[DFT-r2SCAN] NiSi2 (Fm-3m), fluorite structure, uniaxial tension along [100], all other stress components relaxed (remark: past the first instability in r2SCAN): frequency of the softest non-translational phonon mode in a small supercell under 40% tensile strain (negative values denote imaginary modes) = -0.51 THz, frequency of the softest non-translational phonon mode in a small supercell under 42.5% tensile strain (negative values denote imaginary modes) = -1.68 THz, frequency of the softest non-translational phonon mode in a small supercell under 47.5% tensile strain (negative values denote imaginary modes) = -2.96 THz, frequency of the softest non-translational phonon mode in a small supercell under 52.5% tensile strain (negative values denote imaginary modes) = -3.98 THz
[DFT-r2SCAN] GeTe (R3m), polar rhombohedral structure, in biaxial tension in (11-20), equal strains in the plane, free along its normal: min. phonon freq. (6% biaxial strain, small-supercell q-points, excl. Γ acoustic modes, imaginary if < 0) = 1.07 THz
[r2SCAN+rVV10] HfS2 (P-3m1), 1T polytype, in tension along [2-1-10], other stresses relaxed: frequency of the softest non-translational phonon mode in a small supercell under 10% tensile strain (negative values denote imaginary modes) = 1.34 THz, frequency of the softest non-translational phonon mode in a small supercell under 12.5% tensile strain (negative values denote imaginary modes) = 1.20 THz
[DFT-r2SCAN] CoAl (Pm-3m), tensile axis ∥ [110], all other σij = 0 (remark: run without spin, though a magnetic state lies lower at the highest stress; past the first instability in r2SCAN): frequency of the softest non-translational phonon mode in a small supercell under 12.5% tensile strain (negative values denote imaginary modes) = 3.57 THz, frequency of the softest non-translational phonon mode in a small supercell under 20% tensile strain (negative values denote imaginary modes) = 1.59 THz
[DFT-r2SCAN] IrO2 (P4_2/mnm), rutile-type, pulled along [110] with all other stress components at zero (remark: past the first instability in r2SCAN): frequency of the softest non-translational phonon mode in a small supercell under 15% tensile strain (negative values denote imaginary modes) = -1.68 THz
[DFT-r2SCAN] TaAl3 (I4/mmm), D022 structure, uniaxial tension along [001] at a constant hydrostatic pressure of 8 GPa, all other stress components relaxed, stress and strain measured from the hydrostatic state (remark: past the first instability in r2SCAN): frequency of the softest non-translational phonon mode in a small supercell under 17.5% tensile strain (negative values denote imaginary modes) = -0.66 THz, frequency of the softest non-translational phonon mode in a small supercell under 20% tensile strain (negative values denote imaginary modes) = -1.74 THz, frequency of the softest non-translational phonon mode in a small supercell under 22.5% tensile strain (negative values denote imaginary modes) = -2.48 THz